Simulation summary

Task: estimate the r2SCAN result for Pd₂Au₆Sn [P4₂/mnm].
Answer: plasma frequency ω_p 5.35 eV, root-mean-square Fermi velocity 7.43 ×10⁵ m/s, bulk resistivity × electron mean free path 14.0 ×10⁻¹⁶ Ω m², minimum plasma frequency 4.76 eV, plasma frequency along the direction where it is highest 6.37 eV and ρλ product along the best axis 10.9 ×10⁻¹⁶ Ω m²

Task: estimate the r2SCAN result for Zr₃Ni₂PtZn₃ [P6̄2m].
Answer: plasma frequency ω_p 3.74 eV, root-mean-square Fermi velocity 3.75 ×10⁵ m/s, bulk resistivity × electron mean free path 13.8 ×10⁻¹⁶ Ω m², minimum plasma frequency 3.18 eV, plasma frequency along the direction where it is highest 4.66 eV and ρλ product along the best axis 9.32 ×10⁻¹⁶ Ω m²

Q: What does r2SCAN give for HfNb₂AlC₂ [P6₃/mmc]?
A: The plasma frequency ω_p is 3.78 eV, the root-mean-square Fermi velocity is 5.51 ×10⁵ m/s, the bulk resistivity × electron mean free path is 19.4 ×10⁻¹⁶ Ω m², the minimum plasma frequency is 1.89 eV, the plasma frequency along the direction where it is highest is 4.43 eV and the ρλ product along the best axis is 14.5 ×10⁻¹⁶ Ω m².

Q: What does r2SCAN give for Zr3Fe4Ge2Si2 [Immm]?
A: The plasma frequency ω_p is 1.84 eV, the root-mean-square Fermi velocity is 1.98 ×10⁵ m/s, the bulk resistivity × electron mean free path is 30.4 ×10⁻¹⁶ Ω m², the minimum plasma frequency is 1.62 eV, the plasma frequency along the direction where it is highest is 1.96 eV and the ρλ product along the best axis is 27.2 ×10⁻¹⁶ Ω m².

Task: estimate the r2SCAN result for YbFe₂P₂ [I4/mmm].
Answer: plasma frequency ω_p 3.05 eV, root-mean-square Fermi velocity 2.90 ×10⁵ m/s, bulk resistivity × electron mean free path 15.9 ×10⁻¹⁶ Ω m², minimum plasma frequency 2.97 eV, plasma frequency along the direction where it is highest 3.21 eV and ρλ product along the best axis 14.6 ×10⁻¹⁶ Ω m²

Q: What does r2SCAN give for Ru₅GaAl₆ [Immm]?
A: The plasma frequency ω_p is 3.43 eV, the root-mean-square Fermi velocity is 6.35 ×10⁵ m/s, the bulk resistivity × electron mean free path is 28.4 ×10⁻¹⁶ Ω m², the minimum plasma frequency is 2.61 eV, the plasma frequency along the direction where it is highest is 4.58 eV and the ρλ product along the best axis is 17.6 ×10⁻¹⁶ Ω m².

Task: estimate the r2SCAN result for CrPd₇Cu₄ [C2/m].
Answer: plasma frequency ω_p 2.67 eV, root-mean-square Fermi velocity 2.53 ×10⁵ m/s, bulk resistivity × electron mean free path 21.1 ×10⁻¹⁶ Ω m², minimum plasma frequency 2.35 eV, plasma frequency along the direction where it is highest 2.91 eV and ρλ product along the best axis 16.7 ×10⁻¹⁶ Ω m²

Task: estimate the r2SCAN result for Hf₅S₈ [R3̄m].
Answer: plasma frequency ω_p 4.03 eV, root-mean-square Fermi velocity 6.83 ×10⁵ m/s, bulk resistivity × electron mean free path 21.8 ×10⁻¹⁶ Ω m², minimum plasma frequency 3.79 eV, plasma frequency along the direction where it is highest 4.14 eV and ρλ product along the best axis 20.7 ×10⁻¹⁶ Ω m²

Task: estimate the r2SCAN result for ScMnC2 [P63/mmc].
Answer: plasma frequency ω_p 2.21 eV, root-mean-square Fermi velocity 2.68 ×10⁵ m/s, bulk resistivity × electron mean free path 28.1 ×10⁻¹⁶ Ω m², minimum plasma frequency 1.96 eV, plasma frequency along the direction where it is highest 2.64 eV and ρλ product along the best axis 20.4 ×10⁻¹⁶ Ω m²

Task: estimate the r²SCAN+rVV10 result for Ag5RhBr12 [C2/m].
Answer: plasma frequency ω_p 0.95 eV, root-mean-square Fermi velocity 1.15 ×10⁵ m/s, bulk resistivity × electron mean free path 68.9 ×10⁻¹⁶ Ω m², minimum plasma frequency 0.77 eV, plasma frequency along the direction where it is highest 1.11 eV and ρλ product along the best axis 53.1 ×10⁻¹⁶ Ω m²

Q: What does r2SCAN give for Ca2Pd3Sn [R-3m]?
A: The plasma frequency ω_p is 4.02 eV, the root-mean-square Fermi velocity is 7.08 ×10⁵ m/s, the bulk resistivity × electron mean free path is 22.9 ×10⁻¹⁶ Ω m², the minimum plasma frequency is 3.40 eV, the plasma frequency along the direction where it is highest is 5.04 eV and the ρλ product along the best axis is 15.8 ×10⁻¹⁶ Ω m².

Q: What does r2SCAN give for Pd14AuSn [Amm2]?
A: The plasma frequency ω_p is 3.58 eV, the root-mean-square Fermi velocity is 2.54 ×10⁵ m/s, the bulk resistivity × electron mean free path is 12.0 ×10⁻¹⁶ Ω m², the minimum plasma frequency is 2.87 eV, the plasma frequency along the direction where it is highest is 3.99 eV and the ρλ product along the best axis is 9.65 ×10⁻¹⁶ Ω m².

Q: What does r2SCAN give for CaMg₁₄Al [Amm2]?
A: The plasma frequency ω_p is 4.80 eV, the root-mean-square Fermi velocity is 6.80 ×10⁵ m/s, the bulk resistivity × electron mean free path is 15.5 ×10⁻¹⁶ Ω m², the minimum plasma frequency is 4.24 eV, the plasma frequency along the direction where it is highest is 5.12 eV and the ρλ product along the best axis is 14.0 ×10⁻¹⁶ Ω m².

Task: estimate the r2SCAN result for FeNi₉Sn₂ [P4/mmm].
Answer: plasma frequency ω_p 2.79 eV, root-mean-square Fermi velocity 2.88 ×10⁵ m/s, bulk resistivity × electron mean free path 24.0 ×10⁻¹⁶ Ω m², minimum plasma frequency 2.40 eV, plasma frequency along the direction where it is highest 2.96 eV and ρλ product along the best axis 21.2 ×10⁻¹⁶ Ω m²

Q: What does r2SCAN give for Sr2PdIn7 [P-4m2]?
A: The plasma frequency ω_p is 4.41 eV, the root-mean-square Fermi velocity is 7.82 ×10⁵ m/s, the bulk resistivity × electron mean free path is 20.7 ×10⁻¹⁶ Ω m², the minimum plasma frequency is 3.29 eV, the plasma frequency along the direction where it is highest is 4.88 eV and the ρλ product along the best axis is 17.3 ×10⁻¹⁶ Ω m².

Q: What does r2SCAN give for ScRuSb [Pnma]?
A: The plasma frequency ω_p is 1.22 eV, the root-mean-square Fermi velocity is 2.34 ×10⁵ m/s, the bulk resistivity × electron mean free path is 82.8 ×10⁻¹⁶ Ω m², the minimum plasma frequency is 1.14 eV, the plasma frequency along the direction where it is highest is 1.34 eV and the ρλ product along the best axis is 67.2 ×10⁻¹⁶ Ω m².

Q: What does r2SCAN give for MgCrAu₁₄ [P4/mmm]?
A: The plasma frequency ω_p is 6.24 eV, the root-mean-square Fermi velocity is 8.97 ×10⁵ m/s, the bulk resistivity × electron mean free path is 12.1 ×10⁻¹⁶ Ω m², the minimum plasma frequency is 6.19 eV, the plasma frequency along the direction where it is highest is 6.33 eV and the ρλ product along the best axis is 11.4 ×10⁻¹⁶ Ω m².

Task: estimate the r2SCAN result for Ba₂Pd₆AuBi [R3̄].
Answer: plasma frequency ω_p 1.53 eV, root-mean-square Fermi velocity 3.07 ×10⁵ m/s, bulk resistivity × electron mean free path 73.8 ×10⁻¹⁶ Ω m², minimum plasma frequency 1.25 eV, plasma frequency along the direction where it is highest 1.65 eV and ρλ product along the best axis 67.4 ×10⁻¹⁶ Ω m²

Task: estimate the r2SCAN result for YMg2Pd5 [I4/mmm].
Answer: plasma frequency ω_p 4.46 eV, root-mean-square Fermi velocity 6.68 ×10⁵ m/s, bulk resistivity × electron mean free path 17.1 ×10⁻¹⁶ Ω m², minimum plasma frequency 4.26 eV, plasma frequency along the direction where it is highest 4.83 eV and ρλ product along the best axis 15.5 ×10⁻¹⁶ Ω m²

Task: estimate the r2SCAN result for Ni₂IrSe₄ [Imma].
Answer: plasma frequency ω_p 2.52 eV, root-mean-square Fermi velocity 2.83 ×10⁵ m/s, bulk resistivity × electron mean free path 24.0 ×10⁻¹⁶ Ω m², minimum plasma frequency 2.19 eV, plasma frequency along the direction where it is highest 3.02 eV and ρλ product along the best axis 16.7 ×10⁻¹⁶ Ω m²

Q: What does r2SCAN give for CaScAu₂ [P4/mmm]?
A: The plasma frequency ω_p is 5.45 eV, the root-mean-square Fermi velocity is 5.98 ×10⁵ m/s, the bulk resistivity × electron mean free path is 10.6 ×10⁻¹⁶ Ω m², the minimum plasma frequency is 4.88 eV, the plasma frequency along the direction where it is highest is 5.72 eV and the ρλ product along the best axis is 10.3 ×10⁻¹⁶ Ω m².

Q: What does r2SCAN give for Y₆AuSe₂S₃ [C2/m]?
A: The plasma frequency ω_p is 2.37 eV, the root-mean-square Fermi velocity is 3.60 ×10⁵ m/s, the bulk resistivity × electron mean free path is 34.2 ×10⁻¹⁶ Ω m², the minimum plasma frequency is 2.05 eV, the plasma frequency along the direction where it is highest is 2.59 eV and the ρλ product along the best axis is 28.1 ×10⁻¹⁶ Ω m².

Q: What does r2SCAN give for Sc₂SnP [R3̄m]?
A: The plasma frequency ω_p is 3.63 eV, the root-mean-square Fermi velocity is 5.54 ×10⁵ m/s, the bulk resistivity × electron mean free path is 21.7 ×10⁻¹⁶ Ω m², the minimum plasma frequency is 2.29 eV, the plasma frequency along the direction where it is highest is 4.15 eV and the ρλ product along the best axis is 17.5 ×10⁻¹⁶ Ω m².

Q: What does r2SCAN give for Hf2ZrIr2CuAl3 [Amm2]?
A: The plasma frequency ω_p is 3.54 eV, the root-mean-square Fermi velocity is 5.63 ×10⁵ m/s, the bulk resistivity × electron mean free path is 25.4 ×10⁻¹⁶ Ω m², the minimum plasma frequency is 1.22 eV, the plasma frequency along the direction where it is highest is 5.87 eV and the ρλ product along the best axis is 9.87 ×10⁻¹⁶ Ω m².